First-principles data

## polar orthorhombic (Pca21) Hf0.5Zr0.5O2 with Y on 6.25% of the cation sites and P on 6.25% of the cation sites, stress-free, one quasi-random Hf14Zr14Y2P2O64 cell, single domain, axis 1 the long one and 3 along the polarization as counted from fluorite
r2SCAN results
remark: not checked against measurements
piezoelectric constant e31: -1.70 C/m2
piezoelectric constant e32: -1.73 C/m2
piezoelectric constant e15: -0.10 C/m2
piezoelectric constant e24: 0.67 C/m2